Simulation summary

MnNa₂KS₄ [I4̄2m]; r2SCAN+rVV10; energy separation to the next valence band of the same spin 0.07 eV
Ni₈BAs₂ [C2/m]; DFT (r2SCAN); Drude plasma frequency 3.68 eV; root-mean-square Fermi velocity 3.47 ×10⁵ m/s; ρλ 13.5 ×10⁻¹⁶ Ω m²; minimum plasma frequency 2.91 eV; max. plasma freq. 4.64 eV; ρ × λ (best axis) 9.11 ×10⁻¹⁶ Ω m²
Co₄MnGe₆ [I4̄2m]; DFT (r2SCAN); shear elastic modulus 72.5 GPa; Young modulus 187 GPa; ν 0.29; density ρ 7.61 g cm⁻³; bulk modulus under hydrostatic loading 146 GPa; universal anisotropy 0.65
CrBi₂Se₄ [C2/m]; r2SCAN+rVV10; volume per atom 25.9 Å^3/atom
Mn₂Tl₂O₇ [Fd3̄m]; r2SCAN+U; magnetic moment per atom 0.55 μB/atom [measured: saturation moment per atom = 0.498 μB (pyrochlore)]
InNaTe₂ [I4/mcm]; r2SCAN+rVV10; E_above_hull 0.0 meV atom⁻¹; cohesive energy 2.93 eV/atom; density ρ 5.29 g cm⁻³; formation energy with SOC -0.725 eV/atom
Mg4PdPt15 [P4/mmm]; DFT (r2SCAN); volume per atom 15.2 Å^3/atom
Hf6Ru7Ga16 [Fm-3m]; DFT (r2SCAN); calculated E_gap with SO coupling 0.00 eV
Zn₄RhTi [F4̄3m]; DFT (r2SCAN); volume per atom 13.8 Å^3/atom
Au₅RuLa₆ [Immm]; DFT (r2SCAN); reflectivity (450 nm) 50 %; reflectivity (550 nm) 63 %; reflectivity (633 nm) 59 %; reflectivity (650 nm) 57 %
CeRbSiS₄ [P2₁]; r2SCAN+rVV10; E_above_hull 0.0 meV atom⁻¹; cohesive energy 4.86 eV/atom; density ρ 3.45 g cm⁻³ [measured: CeRbSiS4 (orthorhombic): density = 3.434 g/cm³ (single crystal, calculated from X-ray cell)]
CuSrAs₂ [I4/mmm]; DFT (r2SCAN); ρλ along the worst axis 102 ×10⁻¹⁶ Ω m²